- N(CH3)2(ads) on TiN(100), mixed N–Ti termination, 1.07 nm² of surface per periodic cell: optB88-vdW//rev-vdW-DF2 (remark: not checked against measurements; a forced packing, past saturation) mean formation energy per adsorbate (6.5 per nm², against CH4(g), NH3(g) and H2(g)) 1.79 eV
- wurtzite BeO (P63mc), Zr on Be's site: HSE06 distance from the Zr atom to its nearest neighbour, O (charge +2) 1.91 Å, displacement of the Zr atom from the lattice site (charge +2) 0.13 Å, distance from the Zr atom to its nearest neighbour, O (charge +1) 1.94 Å, displacement of the Zr atom from the lattice site (charge +1) 0.23 Å, distance from the Zr atom to its nearest neighbour, O (charge 0) 2.03 Å, displacement of the Zr atom from the lattice site (charge 0) 0.28 Å